DFT results

When trigonal zinc phosphorus triselenide (space group P3̄1m) is calculated with an optimally tuned hybrid (PBE-based, with a spin-orbit correction), the calculated difference between the minimum direct gap and the fundamental gap with the optimally tuned hybrid functional is 0.19 eV.